| crystal | symmetry | system | method | remark | result |
|---|---|---|---|---|---|
| rock-salt zirconium carbide | Fm3̄m | - | RPBE//rev-vdW-DF2 | not checked against measurements | harmonic free energy of formation at 200 °C -0.844 eV/atom; harmonic free energy of formation at 300 °C -0.839 eV/atom; harmonic free energy of formation at 400 °C -0.835 eV/atom |
| S replacing Ni at the coincidence interface between NiAl(110) and Ru(0001) | - | one solute per 0.93 nm² of interface, lattice-matched at 8:15 surface cells with a 30° twist, mismatch strain of -0.2% and -2.2% taken up by Ru | r²SCAN | this method missed its lab check; an idealized interface, with no sites tried inside the Ru; the conductor would break within itself first | Rice-Wang change in the work of separation per solute atom (negative if embrittling) (solute on the Ru fracture surface) -2.24 eV; change in the work of separation per area (solute on the Ru fracture surface) -0.39 J/m² |
| an O vacancy in amorphous In-Ga-Zn oxide (In:Ga:Zn = 1:1:2) | - | 162-atom sample no. 7 | HSE06 + transition-state theory with r2SCAN prefactors | a learned potential made the glass; not checked against measurements; corrected for the glass's own relaxation | log10 of the defect's diffusivity in cm²/s (at 100 °C, Fermi level at the conduction band minimum, with trapping at charge 0) -21.2; log10 of the defect's diffusivity in cm²/s (at 200 °C, Fermi level at the conduction band minimum, with trapping at charge 0) -16.9; log10 of the defect's diffusivity in cm²/s (at 300 °C, Fermi level at the conduction band minimum, with trapping at charge 0) -14.2; log10 of the defect's diffusivity in cm²/s (at 400 °C, Fermi level at the conduction band minimum, with trapping at charge 0) -12.4 |
| gas-phase electron–OsOF₂ collision process yielding the OsF₂⁺ fragment ion, a neutral O atom and 2 free electrons | - | - | B2GP-PLYP-D3(BJ)//ωB97X-D3(BJ) | not checked against measurements | thermochemical threshold energy at 0 K 15.76 eV |
| inward diffusion of N at the Ru(0001) surface | - | the most weakly bound atom of an adsorbed layer of 10.5 N atoms/nm² (6 per cell), with the others left on the surface, from its most stable site on the surface to that up to 2.15 Å deep | BEEF-vdW + harmonic transition-state theory on rescaled rev-vdW-DF2 geometries and vibrations | not checked against measurements; metastable, as a structure with two adatoms bonded lies lower | log10 of the rate constant in s⁻¹ (200 °C) -5.3; log10 of the rate constant in s⁻¹ (300 °C) -2.1; log10 of the rate constant in s⁻¹ (400 °C) 0.1 |
| H₃PO₄-mediated Si–N bond cleavage in the Si(NH₂)₂F-NHSiH₃ cluster model of SiN_x in water | - | 3 extra explicit H2O, [etchant] = 1 M, associative pathway | DLPNO-CCSD(T)/CBS//B3LYP-D4 plus ωB97M-V/SMD solvation | this method missed its lab check; the change with temperature is unreliable; probably overstates the barrier, as another protonated group would leave first; ωB97M-V's Si-N barriers are far below those from measured etch rates | log10 of the Eyring rate per bond in s⁻¹ (80 °C, 1 mol/L of etchant) 8.5; log10 of the Eyring rate per bond in s⁻¹ (160 °C, 1 mol/L of etchant) 7.9 |
| amorphous indium gallium zinc oxide with an atomic ratio of In:Ga:Zn = 2:2:1 | - | O atom (neighbours In at 2.07 Å (which has 5 O), In at 2.09 Å (6 O), In at 2.12 Å (6 O)), melt-quench model no. 2, without defects | HSE06 ΔSCF on r2SCAN geometries | not checked against measurements; a learned potential made the glass | core-level O 1s binding-energy shift (relative to its element's mean in the defect-free film) -0.81 eV |
| cobalt-doped Hf₀.₅Zr₀.₅O₂ in the polar Pca2_1 phase, Co on 3.12% of cation sites with compensating V_O on 1.56% of O sites | - | σ = 0, Zr₁₆Hf₁₅CoO₆₃ SQS (one configuration), homogeneous P reversal through P4_2/nmc | HSE06 on r2SCAN+rVV10 geometries | - | calculated band gap (at the transition state) 4.59 eV |
| Sb on In's site beside a vacancy of Se in free-standing monolayer InSe | - | - | HSE06 | not checked against measurements | formation energy when neutral (from solid Sb, solid In and solid Se) 3.38 eV |
| antipolar orthorhombic (Pbca) HfO2 with Al on 6.25% of the cation sites and compensating vacancies on 1.56% of the O sites | - | clamped to the polar phase's (001) plane at 0% biaxial strain, in its own lowest orientation, one quasi-random Hf30Al2O63 cell | r2SCAN+rVV10 | - | volume per cation site 32.47 Å³; mean in-plane stress (positive if tensile) 0.4 GPa |
| gaseous CuCp(CNMe)⁺ | - | doublet, cation of: (cyclopentadienyl)(methyl isocyanide)copper | ωB97X-D3(BJ) | - | Hirshfeld charge on the Cu atom 0.47 e; Hirshfeld charge on the cyclopentadienyl ligand 0.26 e; Hirshfeld charge on the methyl isocyanide ligand 0.27 e; Hirshfeld spin population on the Cu atom 0.21; Hirshfeld spin population on the cyclopentadienyl ligand 0.77; Hirshfeld spin population on the methyl isocyanide ligand 0.02 |
| α-cristobalite SiO2(101) with 4.9 single silanols per nm² | - | reaction O-WF5* + H2O → O-WF4(OH)* + HF (co-reactant's ligand exchange; following O-H* + WF6 → O-WF5* + HF; the grafted W is bonded to one O of the surface), 1.63 nm² cell | transition-state theory on r2SCAN+rVV10 | this method missed its lab check on barriers | log10 of the rate of crossing the barrier in s⁻¹ (from the gas at 1 Torr, per free site, 100 °C) 0.1; log10 of the rate of crossing the barrier in s⁻¹ (from the gas at 1 Torr, per free site, 200 °C) 0.1; log10 of the rate of crossing the barrier in s⁻¹ (from the gas at 1 Torr, per free site, 300 °C) 0.1; log10 of the rate of crossing the barrier in s⁻¹ (from the gas at 1 Torr, per free site, 400 °C) 0.1; log10 of the rate constant of crossing the barrier in s⁻¹ (from the adsorbed state, 100 °C) 1.9; log10 of the rate constant of crossing the barrier in s⁻¹ (from the adsorbed state, 200 °C) 3.8 |
| reaction Mo((CH3)3CN)2(C2H4)Cl* → Mo((CH3)3CN)2Cl* + C2H4* on Mo(110) | - | - | harmonic transition-state theory on r2SCAN+rVV10//rev-vdW-DF2 | the same calculation in rev-vdW-DF2 missed its lab check on barriers | log10 of the forward rate constant in s⁻¹ (200 °C) 10.9; log10 of the forward rate constant in s⁻¹ (300 °C) 11.3; log10 of the forward rate constant in s⁻¹ (400 °C) 11.6; log10 of the backward rate constant in s⁻¹ (300 °C, per site at unit coverages) 7.7 |
| Si₀.₅Ge₀.₅(100)-(2×1) with one F per dimer atom | - | etch step (*Si)GeF3 + F2(g) → *SiF + GeF4(g) (F2 breaking the last Ge-Si back bond; once the site has reacted with 2 F2), Ge site, starting bonds (Å): F 1.70, F 1.74, F 1.75, Si 2.38, cell 1.22 nm² | RPBE//r2SCAN+rVV10 | not checked against measurements; one random arrangement of the alloy | adsorption energy before reaction (negative if bound) 0.07 eV; reaction energy (from the separated reactants to the separated products) -6.62 eV |
| amorphous indium gallium zinc oxide with an atomic ratio of In:Ga:Zn = 1:3:2 | - | O atom (bonded to 2 Ga and 1 Zn at 1.83 to 1.99 Å) (the higher in coupling of 2 such), melt-quench model no. 4, without defects | r2SCAN with semicore states | such values missed their lab check; a learned potential made the glass | quadrupole coupling C_Q of ¹⁷O 5.27 MHz |
| rutile-structured TiO₂ | - | pseudomorphic (111) layer on WO₂, C2/c symmetry | r2SCAN+rVV10 | not checked against measurements | share of O in the valence band edge 0.96; share of Ti in the conduction band edge 0.94; share of O in the conduction band edge 0.06 |
| amorphous In-Ga-Zn oxide (In:Ga:Zn = 2:3:1) | - | Ga atom (bonded to 6 O; 3.78 Å from the defect) at an O vacancy holding one H (charge +1; as H on metal; the missing O was bonded to 2 In and 1 Ga; nearest metals Ga at 1.7 Å, In at 2.1 Å, In at 3.3 Å, In at 3.5 Å and Ga at 3.6 Å) | r²SCAN | such values missed their lab check; a learned potential made the glass | quadrupole coupling C_Q of ⁷¹Ga 5.1 MHz; field-gradient asymmetry η 0.82 |
| O vacancy holding two H in amorphous In-Ga-Zn oxide (In:Ga:Zn = 5:1:6) | - | averaged over sites, Fermi level at EC, chemical potentials from ½O₂ and ½H₂ | r²SCAN | a learned potential made the glass; not checked against measurements; some of its traps are shallow in r2SCAN, and may ionise in a larger cell | formation energy (charge 0) 3.51 eV |
| fluorinated β-Ga₂O₃(010), θ(F) = 11.6 nm⁻² | - | reaction GaCl* + F* + HCl(g) → GaCl2* + HF(g) at a top Ga atom (originally bonded to 3 F and 2 O), lateral cell area of 1.37 nm² | RPBE//r2SCAN+rVV10 | not checked against measurements; a state may be metastable; the surface is metastable, as it has a lower form | reaction energy of the ligand's uptake 0.09 eV |
| an isolated pair of neutral O and Pb atoms | - | lowest electronic state found, head-on collision, by centre-of-mass energy | scalar-relativistic CCSD(T) | not checked against measurements | distance of closest approach (at 300 eV) 0.725 Å; distance of closest approach (at 1000 eV) 0.507 Å |
| an O vacancy near the interface of Al2O3 on GaN(0001) | - | 3.8 Å into the amorphous Al2O3 from interface 2, the N face, (000-1), of GaN against Al2O3, at a site bonded to 4 Al, Fermi level at the VBM of GaN, against O2 molecules | HISS | one site in one model; not checked against measurements | formation energy (charge +1) 3.36 eV; formation energy (charge 0) 7.11 eV |
| PdGa | P213 | r2SCAN structure | r2SCAN with spin–orbit coupling | - | ballistic conductance per area (across the (001) plane) 0.465 ×10¹⁵ S/m²; ballistic conductance per area (across the (110) plane) 0.447 ×10¹⁵ S/m²; ballistic conductance per area (across the (111) plane) 0.465 ×10¹⁵ S/m² |
| gas-phase dissociative electron attachment e⁻ + PtMe2 → PtMe⁻ + CH3 | - | - | r2SCAN-D4//ωB97X-D3(BJ) | not checked against measurements | thermochemical threshold energy at 0 K 1.19 eV |
| gas-phase addition reaction of RuO₄ with BH₃ giving RuH(O)₃(BH₂O) | - | - | ωB97X-D3(BJ) | a species has a lower, rearranged form | reaction entropy at 298 K and 1 bar -121.2 J/(mol K); zero-point contribution to the reaction enthalpy 10.6 kJ/mol |